Calculated properties

Q: What does r2SCAN meta-GGA give for Al₂Pt (Fm-3m) (CaF2 structure, [100] tensile test at a constant negative hydrostatic pressure of magnitude 2 GPa, other stresses relaxed, stress and strain zeroed at that pressure) (remark: past the first instability in r2SCAN)?
A: The d_min(Al–Al) at peak stress (neighbor pairs of the unstrained lattice) is 2.62 Å, the largest separation of initially neighboring aluminum atoms at the highest stress reached is 4.52 Å, the shortest Pt–Al bond length at peak stress among bonds present in the unstrained crystal is 2.92 Å and the max. Pt-Al interatomic distance at max. stress (zero-strain neighbor list) is 2.92 Å.